{"formula": "gaseous NiCl2(py)⁻", "case": "doublet, anion of: dichloro(pyridine)nickel", "xc": "ωB97X-D3(BJ)", "Ni Hirshfeld charge [e]": -0.05, "Hirshfeld charge on each Cl atom [e]": -0.48, "Hirshfeld charge on the pyridine ligand [e]": 0.03, "Hirshfeld spin population on the Ni atom": 0.94, "Hirshfeld spin density on each chlorine atom": 0.02, "Hirshfeld spin population on the pyridine ligand": 0.02}
{"formula": "gaseous Ni(NMe2)2⁻", "case": "doublet, anion of: bis(dimethylamido)nickel", "xc": "ωB97X-D3(BJ)", "Ni Hirshfeld charge [e]": -0.03, "Hirshfeld fragment charge of each dimethylamide ligand [e]": -0.48, "Hirshfeld spin population on the Ni atom": 0.88, "Hirshfeld spin population on each NMe2 ligand": 0.06}